compound; symmetry; system; method; remark; result
clean Mo(110); -; "reaction [O]* + Ru(tmm)(CO)3 → [O]Ru(tmm)(CO)2* + CO (Ru(tmm)(CO)3 = tricarbonyl(trimethylenemethane)ruthenium) at a full inhibitor layer of acetic acid (bound by AcOH → C2H3O* + O* + ½ H2; 3.9 per nm²), less one molecule per cell,, surface cell area 1.54 nm²"; rev-vdW-DF2//r²SCAN+rVV10; "not checked against measurements; from a constrained structure, not a true saddle; the top may be a constrained point on the way into the layer"; TS energy relative to separated reactants 0.31 eV
bare, unpassivated amorphous Al2O3; -; "surface Al atom (bonded to 4 O; 1.8 Å below the surface's top heavy atom; one of 9 alike)"; PBEsol ΔSCF on r²SCAN+rVV10 geometries; "one small patch, and a learned potential made the glass; its calibration, in a metal, may not carry over"; Al 2p3/2 CEBE (vs. vacuum, calibrated to one measured line) 79.87 eV
bare TiN(100); -; "MoCl5 adsorbed on a full inhibitor layer of pyridine (bound by pyridine → C5H4N* + ½ H2; 4.5 per nm²), 1.78 nm² cell"; transition-state theory on rev-vdW-DF2//r²SCAN+rVV10; "not checked against measurements; each molecule is taken to wait as the bound ion; its electronic state is in doubt; the adsorbed precursor is ionized, so this holds only at about one per cell; with estimated vibrations"; "Arrhenius desorption activation energy of the intact molecule at 400 °C 1.82 eV; log10(k_des/s⁻¹) for molecular desorption at 250 °C -0.7; log10(k_des/s⁻¹) for molecular desorption at 400 °C 3.2; log10(k_des/s⁻¹) for molecular desorption at 550 °C 5.7"
NiSi; Pnma; Cl trapped at a vacancy of Ni; r2SCAN meta-GGA; "not checked against measurements; the small cell strains the interstitial, raising its energy"; "log₁₀ cv for 50% Cl trapping at 100 °C (cv in vacancies per host atom) -28.4; log₁₀ cv for 50% Cl trapping at 400 °C (cv in vacancies per host atom) -15.9; log₁₀ cv for 50% Cl trapping at 800 °C (cv in vacancies per host atom) -10.1"
amorphous form of InGaZnO4; -; "O atom (of a hydroxyl; neighbours Zn at 1.93 Å (which has 4 O), In at 2.13 Å (6 O), Zn at 2.17 Å (5 O); H at 0.979 Å; 0.98 Å from the defect) at interstitial H (charge +1; as a hydroxyl; nearest metals Zn at 2.2 Å, Zn at 2.4 Å, In at 2.5 Å, Ga at 2.7 Å and Ga at 2.8 Å)"; HSE06 on r²SCAN geometries; "such values missed their lab check; a learned potential made the glass"; "¹⁷O QCC (C_Q) -4.67 MHz; ηQ 0.61"
bare Ru(0001); -; ordered monolayer of the thiol C11H24OS (R-SH → RS* + ½ H2, R = 11-hydroxyundecyl), 5.29 molecules per nm², 1 per cell; optB88-vdW on rev-vdW-DF2 geometries; "not checked against measurements; noisy by about 0.05 eV"; work function of the surface without the monolayer 5.31 eV
freestanding (100)-oriented antipolar Pbca ZrO2 thin film with a thickness of 6 cation layers; -; HCl adsorbed on both surfaces at 1 per 27 Å² each, indexed to lattice parameters 10.1, 5.3 and 5.1 Å; HSE06 on r²SCAN+rVV10 geometries; "not checked against measurements; sensitive to the arrangement of H; the k-mesh can miss a band edge"; Eea relative to the bulk conduction-band edge (mean of both sides) 3.69 eV
adlayer of acac on Si-terminated CoSi2(111); -; 1.12 nm² cell, acac: acetylacetonate; rev-vdW-DF2; the surface itself rearranges; "Φ at 3.6 adsorbates per nm² 2.45 eV; average Bader charge per adsorbate at a coverage of 3.6 nm⁻² -1.22 e"
TiO2 (anatase, (101) surface, no adsorbates); -; ordered monolayer of the thiol C12H23F3S (R-SH → RS* + H*, R = 12,12,12-trifluorododecyl, H* on a surface anion), packing density 3.45 molecules/nm², 2 per supercell; r²SCAN+rVV10 on rev-vdW-DF2 geometries; "not checked against measurements; protons moved, so the layer isn't quite the equation's product"; per-molecule reaction energy ΔEr (from the uncoated surface and gaseous reactant, ΔEr < 0 favorable) -1.77 eV
atomic Ni adsorbed on Al/Ni-terminated NiAl(110) precovered with 5.3 Al(CH3) per nm²; -; 0.94 nm² cell; rev-vdW-DF2; -; "minimum bond length from adsorbed-species nickel to surface aluminum 2.31 Å; shortest bond from adsorbate Ni to surface Ni 2.62 Å"
Si0.5Ge0.5(100) with 3.3 O atoms per nm² adsorbed onto its 2×1 phase of doubly H-occupied dimers (one H on each atom); -; reaction H2O(g) → O(surface) + H2(g), 1.23 nm² supercell; RPBE//r²SCAN+rVV10; "r2SCAN+rVV10 missed its lab check on metals; a rebuilt layer, which a real surface needn't reach; one random arrangement of the alloy"; mean ΔE_rxn from zero up to this coverage -0.80 eV
baddeleyite-type HfO2; -; C-on-O substitution, charge -1, spin 1/2, on the O site with 4 Hf at a mean 2.20 Å, about C1 symmetry, nucleus: Hf with 6 O at 2.05 to 2.29 Å and 1 C at 2.18 Å, 2.18 Å from the atom with the most spin; PBEsol on HSE06 geometries; this charge is never the stable one; atomic spin population (Voronoi partitioning) 0.018 electrons